Q: What does DFT (r2SCAN) give for a random solid solution of Cr2.25V0.75Ge (No. 223)?
A: The mean atomic volume is 12.7 Å^3/atom.

Q: What does r2SCAN with HSE06 band edges give for N on O's site in inverse spinel Mg2SnO4 (Imma) (site 8i at 0.23 0.25 0.0, in the growth that favours it most)?
A: The defect formation energy ΔH_D,q (q = +1, E_F = E_V) is 2.44 eV, the defect formation energy ΔH_D,q (q = 0, E_F = E_V) is 3.36 eV and the defect formation energy ΔH_D,q (q = -1, E_F = E_V) is 5.84 eV.

Task: estimate the hybrid DFT (HSE06) result for diffusion of O-site N via O vacancies in tetragonal SnO (singly positive) (remark: this method missed its lab check).
Answer: ΔE_m for migration in the (0 0 1) plane 1.20 eV

Q: What does hybrid DFT (HSE06) give for the (10-14) surface of Ba6SnNb4O18 (R-3m) (ending in BaO over Ba, from the bulk band edges)?
A: The conduction band minimum below the vacuum level is 0.89 eV.